Computed values

Task: estimate the PBEsol+D3(BJ) result for the (010) surface of CaZn3O4 (Amm2) (11.8 Å film).
Answer: electron affinity 4.01 eV

Task: estimate the DFT (r2SCAN) result for the (100) surface of MgCoO2 (Pmn21) (6.6 Å film) (remark: not the ground state).
Answer: electron affinity 3.22 eV

Experiment gives AlN (wurtzite, P63mc) an electron affinity of 1.9 eV (298 K).
Q: What does DFT-PBEsol give for B1 aluminium nitride (110) (15.7 Å film)?
A: The electron affinity is 3.35 eV.

Q: What does DFT (r2SCAN) give for a (001)-cut slab of dicopper sulfide (Cu2S) (about 8 Å thick, with Au for the outermost Cu)?
A: The electron affinity is 3.57 eV.